Simulation summary

Q: What does HSEsol give for tetragonal YThAu₂AlSn (P-4m2)?
A: The total magnetic moment per atom is 0.00 μB/atom.

Q: What does DFT-r2SCAN give for cubic BaMn₃S₄ (Pa-3)?
A: The total magnetic moment per atom is 0.00 μB/atom.

Task: estimate the DFT-HSE06 result for KTlBiF6 (Pmmm).
Answer: computed lowest direct bandgap 3.22 eV and computed band gap with SOC 2.70 eV

Q: What does DFT-r2SCAN give for rhombohedral tantalum monofluoride (R-3m)?
A: The density is 11.50 g/cm^3, the decomposition energy (negative if stable) is 213 meV/atom, the cohesive energy is 6.30 eV atom⁻¹ and the N(EF) is 0.16 per eV per atom.

Q: What does DFT-r2SCAN give for cubic Rb₃AgO (Pm-3m)?
A: The bulk modulus is 16 GPa.

Task: estimate the DFT-r2SCAN result for orthorhombic BeB₂C₂ (Pmmn).
Answer: average volume per atom 7.8 A^3/atom

Q: What does DFT-HSE06 give for monoclinic BaLaMoReO₆ (C2/m)?
A: The computed lowest direct bandgap is 2.33 eV, the density is 8.27 g/cm^3 and the decomposition energy (negative if stable) is 172 meV/atom.

Task: estimate the DFT-r2SCAN result for Ti2NiGe2 (I-42d).
Answer: formation enthalpy -0.54 eV atom⁻¹